Calculated properties

Formula	System	Functional	Remark	F binding energy at fixed charge state q = +2 (free-atom reference, positive = bound) [eV]	F binding energy at fixed charge state q = 0 (free-atom reference, positive = bound) [eV]
near-interface N_O with added F in a-SiO2/a-InGaZnO4 (model 2)	6.4 Å into the amorphous InGaZnO4 from interface 1	HSE	one site in one model; includes a wider rearrangement of the stack; not checked against measurements	2.91	2.98